First-principles data

MnS2V (R3m)
functional: r²SCAN+rVV10
calculated direct gap Eg^dir: 1.03 eV